Computed values

At the PET-OMAD-S (machine-learned potential) level, RbIrTe$_{2}$ (rubidium iridium telluride) (#164) shows a volume per atom of 29.0 A^3/atom.

At the HSE06 level, ordered Ga$_{0.5}$Al$_{0.5}$P$_{0.25}$Sb$_{0.75}$ (#156) shows a calculated band gap E$_{g}$ of 0.51 eV.

According to r2SCAN, half-Heusler ScRhTe (+2.25% biaxial strain in the (001) plane) (remark: without LO-TO splitting) has a highest phonon wavenumber at q = 0 (without LO–TO splitting) of 232 1/cm.

At the PBEsol level, the La-Zn-Al compound LaZnAl (#129) shows an E$_{f}$ of -0.36 eV per atom.